Hf4ZrC5 (hafnium zirconium carbide) (C2/m, no. 12), (100) facet, t_film = 18.9 Å | DFT-PBEsol | surface formation energy 4.23 J/m2
Ir2SbAsS2 (P21), (001) surface, 17.7 Å film | DFT-PBE (remark: doubtful: it includes the strain energy of another functional's geometry) | surface formation energy 1.14 J/m2
scheelite-type strontium molybdate, (001) facet, t_film = 12.2 Å | SevenNet-l3i5 (machine-learned potential) | surface formation energy 0.38 J/m2
intermetallic Al2Cu (C2/m, no. 12), (100) facet, t_film = 6.7 Å | DFT-PBE | surface formation energy 0.86 J/m2
intermetallic Li4Ag2PbBi (R3m, no. 160), (11-20) facet, t_film = 7.1 Å | r2SCAN+SOC (remark: doubtful: it includes the strain energy of another functional's geometry) | surface formation energy 0.59 J/m2
rutile chromium dioxide (P4_2/mnm, no. 136), (100) facet, t_film = 11.0 Å | MACE-MPA-0 (machine-learned potential) | surface formation energy 0.86 J/m2
TaNbO5 (tantalum niobium oxide) (P2_1/m, no. 11), (010) facet, t_film = 7.7 Å | MACE-MPA-0 (machine-learned potential) | surface formation energy 0.60 J/m2
GaAlBi2 (P3m1), (11-20) surface, 6.7 Å film | optB88-vdW | surface formation energy 0.42 J/m2
GST-225 (Cm, no. 8), (010) facet, t_film = 9.0 Å | MACE-MPA-0 (machine-learned potential) (remark: doubtful: the cell's symmetry or starting geometry may have kept it from a lower structure) | surface formation energy 0.14 J/m2
intermetallic Ni2CuSn (Ama2, no. 40), (100) facet, t_film = 6.4 Å | DFT-PBE | surface formation energy 1.46 J/m2
intermetallic Sc2Ni2Sn (P4/mbm, no. 127), (100) facet, t_film = 7.0 Å | PET-MAD-S 1.6 (machine-learned potential) | surface formation energy 1.62 J/m2
V3B2 (P4/mbm), (100) surface, 11.4 Å film | PET-OMAD-S (machine-learned potential) | surface formation energy 3.96 J/m2
wurtzite CdSe (P63mc), (10-10) surface, 14.9 Å film | DFT-r2SCAN (remark: doubtful: it includes the strain energy of another functional's geometry) | surface formation energy 0.33 J/m2
gallium antimonide, (110) facet, t_film = 11.0 Å | PET-OMat-S+D3(BJ) (machine-learned potential) | surface formation energy 0.67 J/m2
orthorhombic SrSnO3 (Pnma), (100) surface, 8.7 Å film | MACE-MPA-0+D3(BJ) (machine-learned potential) | surface formation energy 1.45 J/m2
indium(III) phosphide, (110) facet, t_film = 6.3 Å | PET-OMAD-S (machine-learned potential) | surface formation energy 0.73 J/m2; vs measured: surface energy = 0.86 J/m² (single crystal, (110) face, indentation bend fracture)